Simulation summary

Compound & Case & Functional & Remark & Result \\
\hline
the reaction Ni(C2H5)Cl* → Ni(C2H4)Cl* + H* on Ni(111) & - & harmonic transition-state theory on rev-vdW-DF2 & this method missed its lab check on barriers & log10 of the forward rate constant in s⁻¹ (200 °C) 7.5; log10 of the forward rate constant in s⁻¹ (300 °C) 8.3; log10 of the forward rate constant in s⁻¹ (400 °C) 8.9; log10 of the backward rate constant in s⁻¹ (300 °C, per site at unit coverages) 4.5 \\
the reaction N2H4* → NH2NH* + H* on Mo(321) precovered with 2.4 (Cp) per nm² & 1.67 nm² cell & harmonic transition-state theory on r2SCAN+rVV10//rev-vdW-DF2 & the same calculation in rev-vdW-DF2 missed its lab check on clean surfaces' barriers; the layer has a lower arrangement that the search missed & log10 of the forward rate constant in s⁻¹ (200 °C) 10.3; log10 of the forward rate constant in s⁻¹ (300 °C) 10.8; log10 of the forward rate constant in s⁻¹ (400 °C) 11.1; log10 of the backward rate constant in s⁻¹ (300 °C, per site at unit coverages) 1.1 \\
reaction N2H4* → 2 NH2* on Ir(211) precovered with 1.6 hfac per nm² & 1.82 nm² cell, hfac: hexafluoroacetylacetonate & harmonic transition-state theory on rev-vdW-DF2 & this method missed its lab check on clean surfaces' barriers & log10 of the forward rate constant in s⁻¹ (200 °C) 11.3; log10 of the forward rate constant in s⁻¹ (300 °C) 11.7; log10 of the forward rate constant in s⁻¹ (400 °C) 11.9; log10 of the backward rate constant in s⁻¹ (300 °C, per site at unit coverages) -5.6 \\
elementary step CH$_3$CH$_2$CH$_2$* → CH$_3$CHCH$_2$* + H* at the Hf/N-terminated (100) surface of HfN & - & harmonic transition-state theory on RPBE//rev-vdW-DF2 & - & log10 of the forward rate constant in s⁻¹ (200 °C) 2.9; log10 of the forward rate constant in s⁻¹ (300 °C) 4.7; log10 of the forward rate constant in s⁻¹ (400 °C) 6.0; log10 of the backward rate constant in s⁻¹ (300 °C, per site at unit coverages) 6.6 \\
H atom transfer from adsorbed HCHO to the Si-terminated Mo$_5$Si$_3$(110) surface, leaving HCO* & - & harmonic transition-state theory on rev-vdW-DF2 & this method missed its lab check on barriers & log10 of the forward rate constant in s⁻¹ (200 °C) 5.1; log10 of the forward rate constant in s⁻¹ (300 °C) 6.6; log10 of the forward rate constant in s⁻¹ (400 °C) 7.6; log10 of the backward rate constant in s⁻¹ (300 °C, per site at unit coverages) 7.2; log10 of the reaction probability per collision from the gas (300 °C) 0.0 \\
the reaction Al(CH3)3Cl* → Al(CH3)2Cl* + CH3* on Ru(0001) & - & harmonic transition-state theory on optB88-vdW//rev-vdW-DF2 & the same calculation in rev-vdW-DF2 missed its lab check on barriers; a bond is so stretched that an adsorbate may be little more than its pieces & log10 of the forward rate constant in s⁻¹ (200 °C) 11.2; log10 of the forward rate constant in s⁻¹ (300 °C) 11.5; log10 of the forward rate constant in s⁻¹ (400 °C) 11.7 \\
reaction Rh(acac)(cod)* → Rh(acac)* + cod* on Rh(111) precovered with 11.4 Al per nm² & 1.57 nm² cell, acac: acetylacetonate, cod: 1,5-cyclooctadiene & harmonic transition-state theory on r2SCAN+rVV10//rev-vdW-DF2 & the same calculation in rev-vdW-DF2 missed its lab check on clean surfaces' barriers; a bond is so stretched that an adsorbate may be little more than its pieces; the layer has a lower arrangement that the search missed; the barrier may be far too high, as the path may not begin at the reactant's lowest pose; the saddle has no imaginary mode on a rigid slab; the surface itself rearranges; the search may have missed a lower arrangement of the layer; the slab's lower magnetic state isn't used; may be too fast, as any rise to the separated fragments isn't counted & log10 of the forward rate constant in s⁻¹ (200 °C) 0.7; log10 of the forward rate constant in s⁻¹ (300 °C) 3.0; log10 of the forward rate constant in s⁻¹ (400 °C) 4.7 \\
reaction NiCp(NO)* → Ni(Cp)* + NO* on Ni/Si-terminated NiSi(111) precovered with 5.2 CH3 per nm² & 1.16 nm² cell & harmonic transition-state theory on optB88-vdW//rev-vdW-DF2 & the same calculation in rev-vdW-DF2 missed its lab check on clean surfaces' barriers; the layer rearranges into a higher form than its reference, and a lower one may exist; an adsorbed state may be short-lived; may be too fast, as any rise to the separated fragments isn't counted & log10 of the forward rate constant in s⁻¹ (200 °C) 9.0; log10 of the forward rate constant in s⁻¹ (300 °C) 9.6; log10 of the forward rate constant in s⁻¹ (400 °C) 10.0 \\
surface reaction Zr(C$_2$H$_4$)Cl$_3$* → ZrCl$_3$* + C$_2$H$_4$* over Al-terminated D0_23-ZrAl$_3$(110) & - & harmonic transition-state theory on RPBE//rev-vdW-DF2 & - & log10 of the forward rate constant in s⁻¹ (200 °C) 1.7; log10 of the forward rate constant in s⁻¹ (300 °C) 3.7; log10 of the forward rate constant in s⁻¹ (400 °C) 5.1; log10 of the backward rate constant in s⁻¹ (300 °C, per site at unit coverages) 6.0 \\
reaction cyclo[CCHCHCHCHCH]* → cyclo[CCCHCHCHCH]* + H* on Ru/Si-terminated CsCl-type RuSi(110) precovered with 12.3 Si per nm² & 0.97 nm² cell & harmonic transition-state theory on rev-vdW-DF2 & this method missed its lab check on clean surfaces' barriers; the surface itself rearranges; the barrier may be too high, as the path starts above the reactants' lowest state & log10 of the forward rate constant in s⁻¹ (200 °C) 3.9; log10 of the forward rate constant in s⁻¹ (300 °C) 5.4; log10 of the forward rate constant in s⁻¹ (400 °C) 6.5 \\
CH$_2$CHCH* dissociation to CHCHCH* + H* on the (100) face of Ni-terminated δ-Ni$_2$Si, axes chosen so that b < a < c, carrying 15.3 Si per nm² & 1.05 nm² cell & harmonic transition-state theory on rev-vdW-DF2 & this method missed its lab check on clean surfaces' barriers; the surface itself rearranges & log10 of the forward rate constant in s⁻¹ (200 °C) -1.8; log10 of the forward rate constant in s⁻¹ (300 °C) 1.0; log10 of the forward rate constant in s⁻¹ (400 °C) 3.0 \\
surface reaction NH$_3$* + O* ⟶ NH$_2$* + OH* on the Pt(111) slab & - & harmonic transition-state theory on r2SCAN+rVV10//rev-vdW-DF2 & the same calculation in rev-vdW-DF2 missed its lab check on barriers; the saddle is mainly another motion than the bond's breaking & log10 of the forward rate constant in s⁻¹ (200 °C, per site at unit coverages) -5.9; log10 of the forward rate constant in s⁻¹ (300 °C, per site at unit coverages) -2.5; log10 of the forward rate constant in s⁻¹ (400 °C, per site at unit coverages) -0.1; log10 of the backward rate constant in s⁻¹ (300 °C, per site at unit coverages) 3.5 \\
the reaction SiH2Cl2* → SiH2Cl* + Cl* on Co/Si-terminated CoSi(100) precovered with 3.4 CO per nm² & 1.17 nm² cell & harmonic transition-state theory on RPBE//rev-vdW-DF2 & the barrier may be too high, as the path starts above the reactants' lowest state & log10 of the forward rate constant in s⁻¹ (200 °C) 4.9; log10 of the forward rate constant in s⁻¹ (300 °C) 6.3; log10 of the forward rate constant in s⁻¹ (400 °C) 7.3; log10 of the backward rate constant in s⁻¹ (300 °C, per site at unit coverages) 5.3; log10 of the reaction probability per collision from the gas (300 °C, if the layer doesn't block it) -5.0 \\
the reaction Ti(CH3)Cp2* → TiCp2* + CH3* on Si/Ti-terminated Ti5Si3(0001) & - & harmonic transition-state theory on r2SCAN+rVV10//rev-vdW-DF2 & the same calculation in rev-vdW-DF2 missed its lab check on barriers; run without spin, with rev-vdW-DF2's change with spin added; the program warned about an electronic state; an adsorbate's ring lies on the surface, and has nearly left its metal & log10 of the forward rate constant in s⁻¹ (200 °C) 6.0; log10 of the forward rate constant in s⁻¹ (300 °C) 7.3; log10 of the forward rate constant in s⁻¹ (400 °C) 8.2 \\
CCHCHCHC* → CHCHCHC* + C* step on the mixed Mo/Si-terminated (110) surface of tetragonal MoSi$_2$ & - & harmonic transition-state theory on RPBE//rev-vdW-DF2 & - & log10 of the forward rate constant in s⁻¹ (200 °C) 1.6; log10 of the forward rate constant in s⁻¹ (300 °C) 3.7; log10 of the forward rate constant in s⁻¹ (400 °C) 5.1; log10 of the backward rate constant in s⁻¹ (300 °C, per site at unit coverages) 5.7 \\
the reaction Al(N(CH3)2)3* → Al(N(CH3)2)2* + N(CH3)2* on Al/Ni-terminated NiAl(110) precovered with 3.0 (EtCp) per nm² & 1.64 nm² cell & harmonic transition-state theory on r2SCAN+rVV10//rev-vdW-DF2 & the same calculation in rev-vdW-DF2 missed its lab check on clean surfaces' barriers; it may split as it lands; the layer rearranges into a higher form than its reference, and a lower one may exist; may be too fast, as any rise to the separated fragments isn't counted & log10 of the forward rate constant in s⁻¹ (200 °C) -11.2; log10 of the forward rate constant in s⁻¹ (300 °C) -7.7; log10 of the forward rate constant in s⁻¹ (400 °C) -5.2 \\